{"compound": "SrCa₃Ir₂Ag₂N₂", "space_group": "Pmma, No. 51", "method": "LDA", "remark": "doubtful: it includes the strain energy of another functional's geometry", "ΔE vs. Fmmm order [meV/atom]": -6.093}
{"compound": "In₂Au₄SbBi", "space_group": "F222, No. 22", "method": "PET-MAD-S 1.6 (machine-learned potential)", "remark": "doubtful: it relaxed to a cell whose proportions differ from the given one's by over 8%", "ΔE vs. Fmmm order [meV/atom]": -6.477}
{"compound": "W₂Ru₂Cu₃Ni", "space_group": "Cm, No. 8", "method": "r2SCAN+rVV10", "remark": "doubtful: it includes the strain energy of another functional's geometry", "ΔE vs. Fmmm order [meV/atom]": -2.720}
{"compound": "Ti₃NbMn₄", "space_group": "C2/m, No. 12", "method": "HSE06", "remark": "doubtful: it includes the strain energy of another functional's geometry", "ΔE vs. Fmmm order [meV/atom]": 0.628}
{"compound": "Pt6GeSi2", "space_group": "Cmmm", "method": "AM05", "remark": "doubtful: it includes the strain energy of another functional's geometry", "ΔE vs. Fmmm order [meV/atom]": -5.455}
{"compound": "Cu3AgO4", "space_group": "P2", "method": "PBEsol", "ΔE vs. Fmmm order [meV/atom]": 19.60}
{"compound": "Ru2In3Pb", "space_group": "Pmmm", "method": "rev-vdW-DF2", "remark": "doubtful: it includes the strain energy of another functional's geometry", "ΔE vs. Fmmm order [meV/atom]": -1.432}